Al(CH3CH(CH2)CH3)2(iPr-amd) adsorbed on Al-terminated θ-CuAl2(001), iPr-amd: N,N'-diisopropylacetamidinate / optB88-vdW//rev-vdW-DF2 (remark: the same calculation in rev-vdW-DF2 missed its lab check) / E_ads (negative if bound): -1.33 eV / ΔE_form (ref. Al(s), CH4(g), NH3(g), H2(g)): 8.79 eV